r²SCAN run on orthorhombic CaGaPtSn [#38] finished: calculated electronic band gap = 0.0 eV
r²SCAN run on orthorhombic RhY6Zn5 [#65] finished: mean imaginary part of the interband dielectric function from 800 to 2500 nm = 30
r²SCAN run on rhombohedral AlGa6Zn2 [#146] finished: free-carrier plasma frequency = 7.21 eV, root mean square (RMS) electron velocity on the Fermi surface = 9.97 ×10⁵ m/s, ρλ = 10.3 ×10⁻¹⁶ Ω m², minimum plasma frequency = 6.84 eV, max. plasma freq. = 7.38 eV, best-axis ρλ = 9.83 ×10⁻¹⁶ Ω m²
r²SCAN run on CoRuIr [Imm2] finished: average Bader charge of Co = 0.32 e, average Bader charge of Ru = 0.11 e, average Bader charge of Ir = -0.43 e
r²SCAN run on tetragonal Ag3PdTi8 [#123] finished: unscreened free-carrier plasma energy ħω_p = 3.39 eV, smallest eigenvalue of the unscreened plasma frequency tensor = 3.31 eV, lowest plasmon energy = 11.60 eV, −Re(ε)/Im(ε) at a wavelength of 633 nm = 0.04, fraction of incident sunlight absorbed by an opaque specimen = 40 %, visible transmittance T_vis at a film thickness of 10 nm = 16 %
r²SCAN+rVV10 run on tetragonal Br5Tl3Zn [#140] finished: bromine 4p band centre (filled states only, valence band top at zero) = -1.81 eV
r²SCAN+rVV10 run on monoclinic Br5MgRbSr [#15] finished: principal EFG component Vzz at the Rb site = 4.15 ×10²¹ V/m², η of the EFG at Rb = 0.33, abs(CQ) for Rb = 13.4 MHz, highest zero-field quadrupole resonance frequency of the Rb nuclei = 6.82 MHz, principal EFG component Vzz at the Sr site = -5.71 ×10²¹ V/m², η of the EFG at Sr = 0.12
r²SCAN+U run on Ba2CeUO6 [I4/m] finished: net magnetization = 0.0 μ_B/atom
HSE run on monoclinic Ba3CuO6Pt [#15] finished: calculated electronic band gap = 3.2 eV
r²SCAN+U+rVV10 shifted to the HSE06 gap run on monoclinic Cl4MnNaRb [#11] finished: refractive index n along [010] at λ = 589 nm = 1.64, n(589 nm) at 22° from c = 1.65, refractive index at 589 nm in a direction 40° from the a axis = 1.66
r²SCAN run on tetragonal F6MgNaTl [#102] finished: 6s-projected electron count per Tl site in the occupied bands = 0.6, thallium 6s band centre (filled states only, valence band top at zero) = -4.32 eV, 6p-projected electron count per Tl site in the occupied bands = 0.5, thallium 6p band centre (filled states only, valence band top at zero) = -2.15 eV, 2p-projected electron count per F site in the occupied bands = 5.7, fluorine 2p band centre (filled states only, valence band top at zero) = -1.18 eV
r²SCAN run on Na2PrHoS4 [P2/m] finished: V/N = 24 Å^3/atom
r²SCAN+rVV10 run on monoclinic In2ScTe4Y [#10] finished: perceptual lightness L* = 71, colour parameter a* = -1, colour coordinate b* = -4, chroma in the CIE L*a*b* colour space = 4
r²SCAN run on monoclinic C2NTe3Y6 [#12] finished: position of the reflectivity dip = 440 nm, reflectivity at the dip = 26 %
r²SCAN+U run on rhombohedral CsF12Mo3Rb2 [#166] finished: 2p-projected electron count per F site in the occupied bands = 5.7, fluorine 2p band centre (filled states only, valence band top at zero) = -4.45 eV
r²SCAN+rVV10 run on monoclinic HIORb2 [#11] finished: 4p-projected electron count per Rb site in the occupied bands = 6.0, rubidium 4p band centre (filled states only, valence band top at zero) = -9.45 eV, 2p-projected electron count per O site in the occupied bands = 5.3, oxygen 2p band centre (filled states only, valence band top at zero) = -1.13 eV, 1s-projected electron count per H site in the occupied bands = 0.3, hydrogen 1s band centre (filled states only, valence band top at zero) = -3.94 eV